Simulation summary

Within PBE, Sc2TaReC4 (Immm) is found to have a formation energy per atom of -0.30 eV/atom.

tetragonal O5Y2Zr (I-4m2) was studied in r2SCAN, where its formation energy per atom equals -3.68 eV/atom.

Within r2SCAN, orthorhombic Fe2HfP2 (Pnma) is found to have a formation energy per atom of -0.75 eV/atom.

Within r²SCAN+U, hexagonal F3Fe (P63/mmc) is found to have a formation energy per atom of -2.51 eV/atom. Experimentally, F3Fe (R-3c) has a formation enthalpy of -1042 kJ/mol (298 K).

monoclinic Cl6KOs (C2/m) was studied in r²SCAN+rVV10, where its formation energy per atom equals -1.13 eV/atom.

ZnRh2O4 (Fd-3m) was studied in r2SCAN, where its formation energy per atom equals -1.15 eV/atom.

monoclinic Ag2Mn3O8 (C2/m) was studied in r²SCAN+U, where its formation energy per atom equals -1.30 eV/atom.

Within r²SCAN+U, monoclinic F6PdV (P2/m) is found to have a formation energy per atom of -2.34 eV/atom.

Within r2SCAN, perovskite YTiO3 (Pnma) is found to have a formation energy per atom of -3.53 eV/atom.

monoclinic As4Ra2Rb4Sn (Cc) was studied in r²SCANh, where its formation energy per atom equals -0.80 eV/atom.

tetragonal N2NiV2 (I4/mmm) (non-spin-polarized) was studied in r2SCAN, where its formation energy per atom equals -0.89 eV/atom.

KAgVF7 (Imma) was studied in r²SCAN+U, where its formation energy per atom equals -2.59 eV/atom.

Within r2SCAN, FeGa2 (I4/mmm) is found to have a formation energy per atom of -0.05 eV/atom.

kesterite-type Cu2SiTe4Zn was studied in r²SCAN+rVV10, where its formation energy per atom equals -0.21 eV/atom.

monoclinic Be5Ge3N10Si2 (Pm) was studied in PBE, where its formation energy per atom equals -0.82 eV/atom.

Within r²SCAN+D3, orthorhombic BrHg2I3 (Pmm2) is found to have a formation energy per atom of -0.38 eV/atom.

trigonal Al2La3 (P-3m1) was studied in r2SCAN, where its formation energy per atom equals -0.22 eV/atom.

Within r2SCAN, tetragonal BeCo2SiU (P4/nmm) is found to have a formation energy per atom of -0.35 eV/atom.

Within r2SCAN, hexagonal Au3La3PbSn2 (P63mc) is found to have a formation energy per atom of -0.91 eV/atom.

Within r²SCAN+rVV10, monoclinic Br2Cl4Pd3 (C2/m) is found to have a formation energy per atom of -0.57 eV/atom.

monoclinic Ge2Lu2O7 (C2/m) was studied in r2SCAN, where its formation energy per atom equals -2.81 eV/atom.

Within r²SCAN+rVV10, orthorhombic AlPS4 (I222) is found to have a formation energy per atom of -0.68 eV/atom.

monoclinic CoNNa (P21/c) was studied in r2SCAN, where its formation energy per atom equals -0.10 eV/atom.

ludwigite-type AlBNi2O5 was studied in r²SCAN+U, where its formation energy per atom equals -2.27 eV/atom.

Within PBE, CuNbW2S6 (C2) is found to have a formation energy per atom of -0.79 eV/atom.

Within PBE, CrMnP (P-62m) is found to have a formation energy per atom of -0.43 eV/atom.

Within r2SCAN, tetragonal TlY (P4/mmm) (non-spin-polarized) is found to have a formation energy per atom of -0.46 eV/atom.

orthorhombic CaCu3O4 (Cmmm) was studied in r²SCAN+rVV10, where its formation energy per atom equals -1.37 eV/atom.

trigonal Cs4Fe2O5 (P321) was studied in r²SCAN+rVV10, where its formation energy per atom equals -1.67 eV/atom.

Within PBEsol, rhombohedral CrO2Tl (R-3m) is found to have a formation energy per atom of -1.41 eV/atom.

α-GaLiO2 (R-3m) (non-spin-polarized) was studied in r²SCAN+U+rVV10, where its formation energy per atom equals -2.26 eV/atom.

Within r²SCAN+U, LiCoPO4 (Pc) is found to have a formation energy per atom of -2.24 eV/atom.